1. Cu2AgAsSe4 in #121, constrained to the AgCu2AsS4 lattice: PBEsol+U theoretical smallest direct gap 0.293 eV